We ran PET-OMat-S (machine-learned potential) on Mg7 V1 (I4/mmm) (remark: doubtful) and found that its Hill-averaged shear modulus GH is 16.24 GPa, its Young's modulus (Voigt–Reuss–Hill average) is 43.66 GPa, its isotropic Poisson ratio (VRH) is 0.344, its longitudinal sound velocity vl (polycrystalline) is 5.662 km/s, its isotropic aggregate VS is 2.762 km/s and its θD from the mean sound velocity is 332.0 K.